When Ti4MnAl3 (P4/mmm) is calculated with DFT-r2SCAN, the Ti 3d partial density of states at the Fermi level per eV per Ti atom is 1.18, the Mn 3d partial density of states at the Fermi level per eV per Mn atom is 0.31 and the Al 3p partial density of states at the Fermi level per eV per Al atom is 0.20.
When tetragonal Ru2MnZr3 (P4/mmm) is calculated with DFT-r2SCAN, the Zr 4d partial density of states at the Fermi level per eV per Zr atom is 0.37, the Mn 3d partial density of states at the Fermi level per eV per Mn atom is 0.68 and the Ru 4d partial density of states at the Fermi level per eV per Ru atom is 0.30.
When orthorhombic AlIn5Zr6 (Immm) is calculated with DFT-r2SCAN, the Zr 4d partial density of states at the Fermi level per eV per Zr atom is 0.88, the In 5s partial density of states at the Fermi level per eV per In atom is 0.023, the In 5p partial density of states at the Fermi level per eV per In atom is 0.17 and the Al 3p partial density of states at the Fermi level per eV per Al atom is 0.17.
When rhombohedral Y8CN3S4 (R-3m) is calculated with DFT-r2SCAN, the Y 4d partial density of states at the Fermi level per eV per Y atom is 0.49, the C 2p partial density of states at the Fermi level per eV per C atom is 0.088, the N 2p partial density of states at the Fermi level per eV per N atom is 0.059 and the S 3p partial density of states at the Fermi level per eV per S atom is 0.065.
We ran DFT-r2SCAN on hexagonal Fe7B3 (P63mc) and found that its Fe 3d partial density of states at the Fermi level per eV per Fe atom is 0.39 and its B 2p partial density of states at the Fermi level per eV per B atom is 0.15.
When tetragonal AgCuBa (I-4m2) is calculated with DFT-r2SCAN, the Ba 5d partial density of states at the Fermi level per eV per Ba atom is 0.73, the Cu 3d partial density of states at the Fermi level per eV per Cu atom is 0.064 and the Ag 4d partial density of states at the Fermi level per eV per Ag atom is 0.029.
We ran r²SCAN+U on tetragonal Fe4CaSr3O12 (P4/mmm) and found that its Sr 4d partial density of states at the Fermi level per eV per Sr atom is 0.002, its Ca 3d partial density of states at the Fermi level per eV per Ca atom is 0.001, its Fe 3d partial density of states at the Fermi level per eV per Fe atom is 0.12 and its O 2p partial density of states at the Fermi level per eV per O atom is 0.13.
We ran DFT-r2SCAN on tetragonal MnCrVTi (P4mm) and found that its Ti 3d partial density of states at the Fermi level per eV per Ti atom is 0.82, its V 3d partial density of states at the Fermi level per eV per V atom is 0.45, its Cr 3d partial density of states at the Fermi level per eV per Cr atom is 0.70 and its Mn 3d partial density of states at the Fermi level per eV per Mn atom is 0.70.
We ran DFT-r2SCAN on tetragonal PdIr3Ca2Ge4 (P-4m2) and found that its Ca 3d partial density of states at the Fermi level per eV per Ca atom is 0.44, its Ir 5d partial density of states at the Fermi level per eV per Ir atom is 0.63, its Pd 4d partial density of states at the Fermi level per eV per Pd atom is 0.35, its Ge 4s partial density of states at the Fermi level per eV per Ge atom is 0.054 and its Ge 4p partial density of states at the Fermi level per eV per Ge atom is 0.47.
When ScMn3P2 (C2/m) is calculated with DFT-r2SCAN, the Sc 3d partial density of states at the Fermi level per eV per Sc atom is 0.42, the Mn 3d partial density of states at the Fermi level per eV per Mn atom is 0.53 and the P 3p partial density of states at the Fermi level per eV per P atom is 0.099.
When Y12InGa6 (Im-3) is calculated with DFT-r2SCAN, the Y 4d partial density of states at the Fermi level per eV per Y atom is 0.68, the In 5s partial density of states at the Fermi level per eV per In atom is 0.023, the In 5p partial density of states at the Fermi level per eV per In atom is 0.19, the Ga 4s partial density of states at the Fermi level per eV per Ga atom is 0.005 and the Ga 4p partial density of states at the Fermi level per eV per Ga atom is 0.61.
When triclinic Au13Si2 (P-1) is calculated with DFT-r2SCAN, the Au 5d partial density of states at the Fermi level per eV per Au atom is 0.11 and the Si 3p partial density of states at the Fermi level per eV per Si atom is 0.54.
We ran DFT-r2SCAN on orthorhombic Ni10TaCa (Pmmm) and found that its Ca 3d partial density of states at the Fermi level per eV per Ca atom is 0.17, its Ta 5d partial density of states at the Fermi level per eV per Ta atom is 0.71 and its Ni 3d partial density of states at the Fermi level per eV per Ni atom is 0.72.
We ran DFT-r2SCAN on orthorhombic AgLa4GeN (Cmcm) and found that its La 5d partial density of states at the Fermi level per eV per La atom is 0.18, its La 4f partial density of states at the Fermi level per eV per La atom is 0.014, its Ag 4d partial density of states at the Fermi level per eV per Ag atom is 0.016, its Ge 4s partial density of states at the Fermi level per eV per Ge atom is 0.001, its Ge 4p partial density of states at the Fermi level per eV per Ge atom is 0.015 and its N 2p partial density of states at the Fermi level per eV per N atom is 0.014.
When rhombohedral AgMg16La2 (R3m) is calculated with DFT-r2SCAN, the La 5d partial density of states at the Fermi level per eV per La atom is 1.46, the La 4f partial density of states at the Fermi level per eV per La atom is 0.11 and the Ag 4d partial density of states at the Fermi level per eV per Ag atom is 0.027.
We ran DFT-r2SCAN on monoclinic Ni2La3Ca2 (C2/m) and found that its Ca 3d partial density of states at the Fermi level per eV per Ca atom is 0.32, its La 5d partial density of states at the Fermi level per eV per La atom is 0.69, its La 4f partial density of states at the Fermi level per eV per La atom is 0.064 and its Ni 3d partial density of states at the Fermi level per eV per Ni atom is 0.16.